Relaxed structures from a DFT study of O3 adsorbed on Ir(111) precovered with 1.2 (EtCp) per nm²

They can include metastable forms and reference structures, such as a clean host or a free molecule. Learned potentials proposed many of the starting structures, and made any amorphous part.

A slab (C14H18Ir150O3), relaxed in rev-vdW-DF2 with the first 100 atoms held:
185
Lattice="13.643 0 0 -6.8215 11.8152 0 0 0 30" pbc="T T F"
Ir 1.364 0.788 6
Ir 4.093 0.788 6
Ir 6.821 0.788 6
Ir 9.55 0.788 6
Ir 12.279 0.788 6
Ir 0 3.151 6
Ir 2.729 3.151 6
Ir 5.457 3.151 6
Ir 8.186 3.151 6
Ir 10.914 3.151 6
Ir -1.364 5.514 6
Ir 1.364 5.514 6
Ir 4.093 5.514 6
Ir 6.822 5.514 6
Ir 9.55 5.514 6
Ir -2.729 7.877 6
Ir 0 7.877 6
Ir 2.729 7.877 6
Ir 5.457 7.877 6
Ir 8.186 7.877 6
Ir -4.093 10.24 6
Ir -1.364 10.24 6
Ir 1.364 10.24 6
Ir 4.093 10.24 6
Ir 6.822 10.24 6
Ir 0 0 8.228
Ir 2.729 0 8.228
Ir 5.457 0 8.228
Ir 8.186 0 8.228
Ir 10.914 0 8.228
Ir -1.364 2.363 8.228
Ir 1.364 2.363 8.228
Ir 4.093 2.363 8.228
Ir 6.822 2.363 8.228
Ir 9.55 2.363 8.228
Ir -2.729 4.726 8.228
Ir 0 4.726 8.228
Ir 2.729 4.726 8.228
Ir 5.457 4.726 8.228
Ir 8.186 4.726 8.228
Ir -4.093 7.089 8.228
Ir -1.364 7.089 8.228
Ir 1.364 7.089 8.228
Ir 4.093 7.089 8.228
Ir 6.821 7.089 8.228
Ir -5.457 9.452 8.228
Ir -2.729 9.452 8.228
Ir 0 9.452 8.228
Ir 2.729 9.452 8.228
Ir 5.457 9.452 8.228
Ir 0 1.575 10.456
Ir 2.729 1.575 10.456
Ir 5.457 1.575 10.456
Ir 8.186 1.575 10.456
Ir 10.914 1.575 10.456
Ir -1.364 3.938 10.456
Ir 1.364 3.938 10.456
Ir 4.093 3.938 10.456
Ir 6.822 3.938 10.456
Ir 9.55 3.938 10.456
Ir -2.729 6.301 10.456
Ir 0 6.301 10.456
Ir 2.729 6.301 10.456
Ir 5.457 6.301 10.456
Ir 8.186 6.301 10.456
Ir -4.093 8.665 10.456
Ir -1.364 8.665 10.456
Ir 1.364 8.665 10.456
Ir 4.093 8.665 10.456
Ir 6.821 8.665 10.456
Ir -5.457 11.027 10.456
Ir -2.729 11.027 10.456
Ir 0 11.027 10.456
Ir 2.729 11.027 10.456
Ir 5.457 11.027 10.456
Ir 1.364 0.788 12.684
Ir 4.093 0.788 12.684
Ir 6.821 0.788 12.684
Ir 9.55 0.788 12.684
Ir 12.279 0.788 12.684
Ir 0 3.151 12.684
Ir 2.729 3.151 12.684
Ir 5.457 3.151 12.684
Ir 8.186 3.151 12.684
Ir 10.914 3.151 12.684
Ir -1.364 5.514 12.684
Ir 1.364 5.514 12.684
Ir 4.093 5.514 12.684
Ir 6.822 5.514 12.684
Ir 9.55 5.514 12.684
Ir -2.729 7.877 12.684
Ir 0 7.877 12.684
Ir 2.729 7.877 12.684
Ir 5.457 7.877 12.684
Ir 8.186 7.877 12.684
Ir -4.093 10.24 12.684
Ir -1.364 10.24 12.684
Ir 1.364 10.24 12.684
Ir 4.093 10.24 12.684
Ir 6.822 10.24 12.684
Ir 0.008 0.004 14.905
Ir 2.733 0.002 14.922
Ir 8.189 0.012 14.908
Ir 10.919 0.024 14.924
Ir 1.379 2.357 14.92
Ir 4.085 2.35 14.911
Ir 6.826 2.358 14.914
Ir 9.556 2.364 14.922
Ir 12.266 2.353 14.915
Ir -0.006 4.719 14.901
Ir 2.733 4.718 14.888
Ir 5.463 4.719 14.899
Ir 8.203 4.72 14.911
Ir 10.904 4.711 14.905
Ir -4.091 7.087 14.898
Ir -1.366 7.09 14.898
Ir 1.365 7.09 14.889
Ir 4.097 7.088 14.89
Ir 6.826 7.09 14.895
Ir -5.45 9.465 14.906
Ir -2.728 9.477 14.925
Ir -0.002 9.459 14.892
Ir 2.73 9.46 14.898
Ir 5.462 9.459 14.896
Ir -1.377 11.813 14.909
Ir -0.014 1.586 17.056
Ir 5.478 1.59 17.057
Ir -1.331 3.964 17.056
Ir 1.368 3.97 17.074
Ir 4.093 3.972 17.075
Ir 6.788 3.963 17.06
Ir -2.722 6.319 17.073
Ir 0.007 6.305 17.082
Ir 2.729 6.307 17.077
Ir 5.452 6.309 17.081
Ir 8.178 6.32 17.077
Ir -4.094 8.628 17.063
Ir -1.343 8.652 17.08
Ir 1.37 8.654 17.077
Ir 4.093 8.653 17.075
Ir 6.809 8.652 17.084
Ir 0.01 11.006 17.073
Ir 2.725 10.984 17.066
Ir 5.465 11.009 17.076
Ir 8.167 1.554 17.155
Ir -5.469 11.005 17.158
Ir 10.927 1.548 17.312
Ir 2.72 1.607 17.26
Ir 9.541 3.966 17.251
Ir -2.709 10.998 17.312
C 8.662 1.869 19.204
C -4.955 11.325 19.202
C 4.194 0.041 19.346
C 2.034 0.994 19.264
C 3.433 1.318 19.315
C 10.988 2.394 19.342
C 8.832 3.352 19.262
C 10.23 3.675 19.309
C 10.049 1.302 19.358
C -3.565 10.762 19.356
H -1.392 8.857 19.489
H 5.379 11.197 19.477
H 8.046 4.003 19.647
H -3.942 8.662 19.622
H 2.843 11.015 19.59
H 1.251 1.646 19.657
H 10.636 4.59 19.741
H 7.886 1.432 19.846
H 3.836 2.233 19.751
H 11.982 2.344 19.788
H -5.731 10.883 19.84
H -1.639 11.802 19.805
C 10.214 0.01 20.119
C -3.386 9.479 20.131
C -1.958 9.05 20.425
C 4.814 11.379 20.417
H 12.19 0.315 21.001
H -1.949 8.116 21.005
H -1.409 9.813 20.997
H 4.813 10.436 20.981
H 9.662 0.149 21.07
H -3.918 9.637 21.091
O 6.786 0.52 22.352
O 6.453 0.376 23.61
O -1.405 11.46 23.863

A slab (C14H18Ir150), relaxed in rev-vdW-DF2 with the first 100 atoms held:
182
Lattice="13.643 0 0 -6.8215 11.8152 0 0 0 27.5" pbc="T T F"
Ir 1.364 0.788 6
Ir 4.093 0.788 6
Ir 6.821 0.788 6
Ir 9.55 0.788 6
Ir 12.279 0.788 6
Ir 0 3.151 6
Ir 2.729 3.151 6
Ir 5.457 3.151 6
Ir 8.186 3.151 6
Ir 10.914 3.151 6
Ir -1.364 5.514 6
Ir 1.364 5.514 6
Ir 4.093 5.514 6
Ir 6.822 5.514 6
Ir 9.55 5.514 6
Ir -2.729 7.877 6
Ir 0 7.877 6
Ir 2.729 7.877 6
Ir 5.457 7.877 6
Ir 8.186 7.877 6
Ir -4.093 10.24 6
Ir -1.364 10.24 6
Ir 1.364 10.24 6
Ir 4.093 10.24 6
Ir 6.822 10.24 6
Ir 0 0 8.228
Ir 2.729 0 8.228
Ir 5.457 0 8.228
Ir 8.186 0 8.228
Ir 10.914 0 8.228
Ir -1.364 2.363 8.228
Ir 1.364 2.363 8.228
Ir 4.093 2.363 8.228
Ir 6.822 2.363 8.228
Ir 9.55 2.363 8.228
Ir -2.729 4.726 8.228
Ir 0 4.726 8.228
Ir 2.729 4.726 8.228
Ir 5.457 4.726 8.228
Ir 8.186 4.726 8.228
Ir -4.093 7.089 8.228
Ir -1.364 7.089 8.228
Ir 1.364 7.089 8.228
Ir 4.093 7.089 8.228
Ir 6.821 7.089 8.228
Ir -5.457 9.452 8.228
Ir -2.729 9.452 8.228
Ir 0 9.452 8.228
Ir 2.729 9.452 8.228
Ir 5.457 9.452 8.228
Ir 0 1.575 10.456
Ir 2.729 1.575 10.456
Ir 5.457 1.575 10.456
Ir 8.186 1.575 10.456
Ir 10.914 1.575 10.456
Ir -1.364 3.938 10.456
Ir 1.364 3.938 10.456
Ir 4.093 3.938 10.456
Ir 6.822 3.938 10.456
Ir 9.55 3.938 10.456
Ir -2.729 6.301 10.456
Ir 0 6.301 10.456
Ir 2.729 6.301 10.456
Ir 5.457 6.301 10.456
Ir 8.186 6.301 10.456
Ir -4.093 8.665 10.456
Ir -1.364 8.665 10.456
Ir 1.364 8.665 10.456
Ir 4.093 8.665 10.456
Ir 6.821 8.665 10.456
Ir -5.457 11.027 10.456
Ir -2.729 11.027 10.456
Ir 0 11.027 10.456
Ir 2.729 11.027 10.456
Ir 5.457 11.027 10.456
Ir 1.364 0.788 12.684
Ir 4.093 0.788 12.684
Ir 6.821 0.788 12.684
Ir 9.55 0.788 12.684
Ir 12.279 0.788 12.684
Ir 0 3.151 12.684
Ir 2.729 3.151 12.684
Ir 5.457 3.151 12.684
Ir 8.186 3.151 12.684
Ir 10.914 3.151 12.684
Ir -1.364 5.514 12.684
Ir 1.364 5.514 12.684
Ir 4.093 5.514 12.684
Ir 6.822 5.514 12.684
Ir 9.55 5.514 12.684
Ir -2.729 7.877 12.684
Ir 0 7.877 12.684
Ir 2.729 7.877 12.684
Ir 5.457 7.877 12.684
Ir 8.186 7.877 12.684
Ir -4.093 10.24 12.684
Ir -1.364 10.24 12.684
Ir 1.364 10.24 12.684
Ir 4.093 10.24 12.684
Ir 6.822 10.24 12.684
Ir 0.004 -0.001 14.89
Ir 2.733 0.001 14.895
Ir 8.184 0.001 14.897
Ir 10.915 0.001 14.889
Ir -1.363 2.37 14.897
Ir 1.369 2.369 14.895
Ir 4.099 2.375 14.906
Ir 6.823 2.388 14.924
Ir 9.549 2.37 14.892
Ir -2.726 4.738 14.907
Ir 2.736 4.73 14.904
Ir 5.462 4.728 14.92
Ir 8.173 4.724 14.91
Ir 0.005 4.752 14.925
Ir -4.088 7.084 14.913
Ir -1.358 7.09 14.921
Ir 1.353 7.08 14.914
Ir 4.107 7.084 14.918
Ir 6.813 7.076 14.912
Ir -5.451 9.445 14.898
Ir -2.712 9.446 14.911
Ir -0.01 9.438 14.904
Ir 2.723 9.446 14.9
Ir 5.462 9.445 14.888
Ir -1.363 11.813 14.896
Ir 5.456 1.538 17.06
Ir 0 1.564 17.075
Ir 2.716 1.563 17.085
Ir 8.209 1.563 17.077
Ir 10.92 1.566 17.078
Ir -1.368 3.895 17.065
Ir 1.372 3.919 17.073
Ir 9.561 3.917 17.074
Ir 2.715 6.312 17.054
Ir 8.209 6.317 17.055
Ir -4.127 8.688 17.059
Ir 1.399 8.69 17.055
Ir 4.097 8.697 17.074
Ir 6.822 8.699 17.075
Ir -5.463 11.035 17.082
Ir -2.736 11.047 17.077
Ir 0.007 11.046 17.072
Ir 2.735 11.031 17.083
Ir 5.458 11.033 17.078
Ir 4.078 3.916 17.154
Ir -2.745 6.279 17.157
Ir -1.374 8.694 17.249
Ir 6.839 3.906 17.317
Ir 0.016 6.273 17.316
Ir 5.449 6.333 17.258
C 4.587 4.237 19.197
C -2.23 6.601 19.198
C 5.978 3.673 19.349
C 6.914 4.769 19.336
C 4.754 5.721 19.258
C 6.154 6.048 19.305
C 0.094 7.144 19.334
C -2.07 8.086 19.256
C -0.673 8.419 19.302
C -0.836 6.043 19.351
H 8.139 1.754 19.512
H 1.32 4.135 19.477
H 5.599 1.575 19.616
H -1.208 3.944 19.626
H 3.969 6.373 19.647
H -2.862 8.734 19.636
H 6.556 6.966 19.736
H -0.271 9.339 19.727
H 3.814 3.794 19.839
H 7.91 4.716 19.779
H -3.002 6.159 19.843
H 1.091 7.102 19.774
C 6.146 2.392 20.133
C -0.659 4.764 20.135
C 7.568 1.953 20.441
C 0.769 4.328 20.422
H 7.567 1.023 21.026
H 8.123 2.716 21.009
H 0.78 3.393 21
H 1.328 5.092 20.985
H 5.597 2.549 21.084
H -1.192 4.919 21.095
